Computed values

Si on Hf's site next to Ta on Hf's site in HfZrO4 [Pc] (polar orthorhombic phase, Hf and Zr in alternate (001) planes, charge 0, spin 1/2, about C1 symmetry, nucleus: O with 2 Zr at 2.08 to 2.13 Å and 1 Ta at 2.14 Å, 2.14 Å from the atom with the most spin) was studied in DD-PBE0 on HSE06 geometries (remark: this charge is never the stable one), where its isotropic hyperfine interaction with the oxygen-17 nucleus equals 1.19 MHz, its ¹⁷O dipolar hyperfine coupling T (A∥ = a_iso + 2T) equals -4.31 MHz, its nuclear quadrupole coupling constant of ¹⁷O equals 0.97 MHz and its Voronoi spin population of the atom equals 0.041 electrons.